Calculated properties

crystal  system  method  remark  net spin on all the Ca atoms [electrons]  net spin on all the Hf atoms [electrons]  net spin on all the Nb atoms [electrons]  net spin on all the O atoms [electrons]
baddeleyite-type HfO2  substitutional Ca impurity at the Hf site paired with a substitutional Nb impurity at the Hf site, defect charge 0, electron spin 1/2, point symmetry ~C1  r²SCAN on HSE06 geometries  this charge is never the stable one  0.00  -0.04  0.00  1.04